| Compound | Symmetry | Functional | Result |
|---|---|---|---|
| YScAu4Zn2 | R-3m, rhombohedral | r²SCAN | principal component of the electric field gradient at the zinc site 3.69 ×10²¹ V/m²; Zn-site field-gradient asymmetry parameter 0.00; absolute value of eQV_zz/h at the zinc nucleus 10.9 MHz; Zn NQR frequency ν_NQR (highest line) 3.26 MHz |
| Ba2SrHf2O7 | I4/mmm, tetragonal | r²SCAN | principal component of the electric field gradient at the barium site -6.63 ×10²¹ V/m²; Ba-site field-gradient asymmetry parameter 0.00; absolute value of eQV_zz/h at the barium nucleus 37.8 MHz; Ba NQR frequency ν_NQR (highest line) 18.9 MHz; principal component of the electric field gradient at the strontium site 0.56 ×10²¹ V/m²; Sr-site field-gradient asymmetry parameter 0.00 |
| Sr2RhCu3Sn4 | P-4m2, tetragonal | r²SCAN | principal component of the electric field gradient at the strontium site -0.93 ×10²¹ V/m²; Sr-site field-gradient asymmetry parameter 0.41; absolute value of eQV_zz/h at the strontium nucleus 6.85 MHz; Sr NQR frequency ν_NQR (highest line) 1.13 MHz; principal component of the electric field gradient at the rhodium site 0.17 ×10²¹ V/m²; Rh-site field-gradient asymmetry parameter 0.00 |
| Sr2YCu2CrO8 | P4/mmm, tetragonal | r2SCAN+U | principal component of the electric field gradient at the copper site -10.3 ×10²¹ V/m²; Cu-site field-gradient asymmetry parameter 0.00; absolute value of eQV_zz/h at the copper nucleus 54.8 MHz; Cu NQR frequency ν_NQR (highest line) 27.4 MHz; principal component of the electric field gradient at the chromium site -3.75 ×10²¹ V/m²; Cr-site field-gradient asymmetry parameter 0.00 |
| GeSi2As3 | C2/m, monoclinic | r2SCAN+rVV10 | principal component of the electric field gradient at the germanium site -4.97 ×10²¹ V/m²; Ge-site field-gradient asymmetry parameter 0.14; absolute value of eQV_zz/h at the germanium nucleus 23.5 MHz; Ge NQR frequency ν_NQR (highest line) 3.92 MHz |
| Y5Ni2Sb | I4/mcm | r²SCAN | principal component of the electric field gradient at the nickel site 2.99 ×10²¹ V/m²; Ni-site field-gradient asymmetry parameter 0.96; absolute value of eQV_zz/h at the nickel nucleus 11.7 MHz; Ni NQR frequency ν_NQR (highest line) 6.69 MHz; principal component of the electric field gradient at the antimony site 0.85 ×10²¹ V/m²; Sb-site field-gradient asymmetry parameter 0.00 |
| FrAs4O6Cl | P6/mmm, hexagonal | r2SCAN+rVV10 | principal component of the electric field gradient at the francium site -2.92 ×10²¹ V/m²; Fr-site field-gradient asymmetry parameter 0.00; principal component of the electric field gradient at the arsenic site -25.3 ×10²¹ V/m²; As-site field-gradient asymmetry parameter 0.00; absolute value of eQV_zz/h at the arsenic nucleus 190 MHz; As NQR frequency ν_NQR (highest line) 95.1 MHz |
| BaAs2O6 | C2/c, monoclinic | r²SCAN | principal component of the electric field gradient at the barium site 9.62 ×10²¹ V/m²; Ba-site field-gradient asymmetry parameter 0.34; absolute value of eQV_zz/h at the barium nucleus 54.9 MHz; Ba NQR frequency ν_NQR (highest line) 28.0 MHz |
| Zr3Pd2PtIn3 | P-62m | r²SCAN | principal component of the electric field gradient at the zirconium site 1.64 ×10²¹ V/m²; Zr-site field-gradient asymmetry parameter 0.46; absolute value of eQV_zz/h at the zirconium nucleus 6.96 MHz; Zr NQR frequency ν_NQR (highest line) 2.01 MHz; principal component of the electric field gradient at the palladium site 9.00 ×10²¹ V/m²; Pd-site field-gradient asymmetry parameter 0.00 |
| VMn3Ga2C2 | P3m1, trigonal | r²SCAN | principal component of the electric field gradient at the vanadium site 0.85 ×10²¹ V/m²; V-site field-gradient asymmetry parameter 0.00; absolute value of eQV_zz/h at the vanadium nucleus 1.07 MHz; V NQR frequency ν_NQR (highest line) 0.229 MHz |
| NaMgScCl6 | P-31c | r2SCAN+rVV10 | principal component of the electric field gradient at the sodium site -0.089 ×10²¹ V/m²; Na-site field-gradient asymmetry parameter 0.00; absolute value of eQV_zz/h at the sodium nucleus 0.223 MHz; Na NQR frequency ν_NQR (highest line) 0.111 MHz; principal component of the electric field gradient at the magnesium site 0.045 ×10²¹ V/m²; Mg-site field-gradient asymmetry parameter 0.00 |
| Ba2CdIrO6 | Fm-3m, cubic | r²SCAN | principal component of the electric field gradient at the barium site 0.36 ×10²¹ V/m²; Ba-site field-gradient asymmetry parameter 0.00; absolute value of eQV_zz/h at the barium nucleus 2.03 MHz; Ba NQR frequency ν_NQR (highest line) 1.01 MHz; principal component of the electric field gradient at the cadmium site -0.06 ×10²¹ V/m²; Cd-site field-gradient asymmetry parameter 0.00 |